Computed values

Compound & Space group & System & measured & Method & Result \\
\hline
Co4Rh5Pt & Amm2 & double counting: fixed, bands: r2scan, kelvin: 600 & - & r²SCAN+DMFT at 600 K with a fixed double counting & magnetic-ion contribution to the states at the poorer edge of the DMFT gap (0 if there is no gap or a wide band sets it) 0.00 % \\
Cu2FeGaRh2O7 & R3m & - & - & r²SCAN+U+rVV10 & ρ_calc 6.48 g/cm^3; energy relative to competing phases 56 meV/atom \\
Ca3MgSe4 & Pm-3m & - & - & r²SCAN+rVV10 & mean atomic volume 24.6 Å3/atom \\
SiSeF8 & P1 & - & - & r²SCAN+rVV10 & mean atomic volume 14.2 Å3/atom \\
cubic Ca2Si & - & - & Ca2Si (PbCl2 type, Pnma): density = 2.17 g/cm³ & r²SCAN & ρ_calc 1.96 g/cm^3; energy relative to competing phases -43 meV/atom; crystal binding energy relative to isolated atoms 3.50 eV atom⁻¹ \\
MgMo2Se7 & P2_1 & - & - & r²SCAN+rVV10 & enthalpy of formation -0.70 eV atom⁻¹ \\
HgAs2S4 & P1 & - & - & r²SCAN & mean atomic volume 25.9 Å3/atom \\
Fe6Si2B (10-11) & P-62m & - & - & r²SCAN & surface energy γ 2.40 J/m² \\